Simulation summary

Compound	Symmetry	Functional	Result
Rb2SrCdP2	No. 26	r²SCAN+rVV10 shifted to the HSE06 gap	RI (long-wavelength limit) 2.75; ε_∞ 7.55; optical constant n at 589 nm 3.16; birefringence in the long-wavelength limit 0.068; optical birefringence at 589 nm 0.047; optical absorption edge at 1 μm⁻¹ (direct transitions only) 1.33 eV
C5H9NO2	No. 19	r²SCAN+rVV10	NN H–N separation 1.04 Å; NN C–H separation 1.09 Å; NN C–O separation 1.25 Å